Calculated properties

GGA-PBE gives the (110) surface plane of CsCl-type AlRu (12.7 Å thick film) an average DOS within approximately ±0.2 eV of the Fermi level of 0.949 states/eV per atom. r²SCAN gives a neutral missing Si atom in monoclinic ScLaSi2O7 (C2) (relative to the pure elements, supercell of 33 atoms) a defect formation energy of 13.2 eV. rev-vdW-DF2 gives Zn substituting for Tl in TlSbO2 (P4mm) (under -2.25% of biaxial strain in the (001) plane (on the ordered crystal's own axes), 12.5% Zn) a theoretical largest energy gap near the Fermi level of 0.957 eV and a theoretical HOMO-LUMO energy gap ΔEHL of 0.245 eV. SevenNet-0 (machine-learned potential) predicts that F replacing O (site 4 of 4) in monoclinic ZnMg7O8 (P2/m) (1-in-16 replacement) has a ΔE_sub of 1.5 eV. MACE-MPA-0 (machine-learned potential) predicts that Hg replacing In (site 3 of 3) in rhombohedral AlIn3O6 (R3) (1-in-12 replacement) has a ΔE_sub of 3.5 eV. GGA-PBE predicts that rhombohedral PbSiS3 (R3c) has a theoretical Eg of 1.4 eV. GGA-PBEsol gives tetragonal ZrTi2CN2 (I4/mmm) (remark: without LO-TO splitting) a highest-frequency Γ mode without LO–TO splitting of 648 cm-1. DFT-LDA gives the (0001) surface plane of trigonal W2Ti (P-3m1) (11.0 Å thick film) an average DOS within approximately ±0.2 eV of the Fermi level of 1.131 states/eV per atom. GGA-PBE gives trigonal Zn3S2Se (P3m1) a cell length a of 3.916 Å and a unit-cell parameter c of 19.22 Å. rev-vdW-DF2 predicts that a neutral missing Ta atom in hexagonal MoTaC2 (P-6m2) (relative to the pure elements, supercell of 36 atoms) (remark: doubtful: it includes the strain energy of another functional's geometry) has a defect formation energy of 5.0 eV. HSE06@PBE gives rhombohedral SnZnBr6 (R3) a theoretical Eg of 2.9 eV. GGA-PBE gives TiGe2O6 (C2) an average distance from Ge to its 4 nearest neighbors of 1.766 Å and an average distance from Ti to its 4 nearest neighbors of 1.821 Å. GGA-PBE predicts that fcc Ca (Fm-3m) has an average DOS within approximately ±0.4 eV of the Fermi level of 1.194 states/eV per atom. PBE0 predicts that In replacing Sc in rhombohedral AlZnScO4 (R3m) (1-in-4 replacement) has a theoretical largest energy gap near the Fermi level of 5.434 eV and a theoretical HOMO-LUMO energy gap ΔEHL of 5.434 eV. PET-MAD-S 1.6 (machine-learned potential) predicts that N replacing C in alpha-Nb2C (Pnma) (1-in-8 replacement) has a ΔE_sub of -1.2 eV. r²SCAN gives tetragonal Ag2BaO2 (I4_1/amd) a cell length a of 5.856 Å and a unit-cell parameter c of 10.81 Å. PBE+SOC predicts that the (110) surface plane of cubic KI (Pm-3m) (6.1 Å thick film) has an electron affinity (EA) of 1.4 eV. As measured, KI (Fm-3m) has an electron affinity of 1.2 eV. SevenNet-l3i5+D3(BJ) (machine-learned potential) predicts that chalcopyrite AgGaS2 (I-42d) has a formation energy from the elements of -0.6 eV per atom. When it is measured, the formation enthalpy is -302.8 kJ/mol (298 K, EMF). HSE03 gives an atomically thin sheet of 3R-MoSSe (thickness of 3 layers) a theoretical minimum direct band gap of 0.988 eV. GGA-PBEsol gives the (0001) surface plane of hexagonal Lu2O3 (11.4 Å thick film) an electron affinity (EA) of 2.9 eV. Experiment gives Lu2O3 (Ia-3) an electron affinity of 2 eV. PET-OMAD-S (machine-learned potential) predicts that monoclinic KSbS2 (C2/c) has a formation energy from the elements of -0.7 eV per atom. r²SCAN predicts that the (11-20) surface plane of wurtzite MgSe (P6_3mc) (6.3 Å thick film) has an avg. NN distance rNN of 2.512 Å, a height difference between the highest and lowest nuclei in the film of 4.446 Å and a closest atom–atom distance of 2.487 Å. PBE+D3(BJ) predicts that substitutional As in trigonal Se (P3_121) (1-in-27 replacement) has a ΔE_sub of 0.2 eV. rSCAN gives a (010) film of WRe (about 9 Å thick ({110} on the underlying cubic axes)) an average DOS within approximately ±0.2 eV of the Fermi level of 1.003 states/eV per atom.